First-principles data

* LaLuN2 (R-3m): r²SCAN, of the electrons alone, at long wavelengths optical birefringence 0.137, refractive index 3.552